First-principles data

Task: estimate the HSE06 result for a vacancy of Ga next to interstitial H in zinc-blende GaAs [F-43m] (charge 0, spin 1, about Cs symmetry, nucleus: Ga with 4 As at 2.44 to 2.47 Å, 2.44 Å from the atom with the most spin, mean of 2 alike) (remark: the ground state is unsure).
Answer: Voronoi spin population of the atom 0.010 electrons, atomic s spin population ρs (PAW sphere) -0.004 electrons, PAW-sphere p spin population of the atom 0.002 electrons and d-projected spin magnetization within the atom's PAW sphere 0.007 electrons